{"formula": "Nb2VAu", "sg": "P4/mmm", "case": "Ta substituting for Nb, 12.5% Ta", "xc": "GGA-PBEsol", "density of states within about 0.4 eV of the Fermi level [states/eV per atom]": 0.937}
{"formula": "RhIn5", "sg": "Pmma, orthorhombic", "case": "Zn on the In site (Zn_{In}) (site 1 of 4), substituted fraction x = 1/20", "xc": "r²SCAN", "density of states within about 0.4 eV of the Fermi level [states/eV per atom]": 0.349}
{"formula": "δ-Pd2Al3", "sg": "P-3m1", "case": "Zr substituting for Al (6-fold site), 3.7% Zr", "xc": "r²SCAN", "density of states within about 0.4 eV of the Fermi level [states/eV per atom]": 0.232}
{"formula": "Li8IrO6", "sg": "R-3, rhombohedral", "case": "P on the O site (P_{O}), with 16.7% phosphorus", "xc": "HSE", "density of states within about 0.4 eV of the Fermi level [states/eV per atom]": 0.003, "net spin moment of the cell [μB]": 2, "largest spin moment on one atom [μB]": 0.564}